Computed values

| Compound | Symmetry | Method | Volume per atom [A^3/atom] |
|---|---|---|---|
| K$_{3}$BO$_{3}$ | P6$_{3}$/m, No. 176 | GGA-PBEsol | 23 |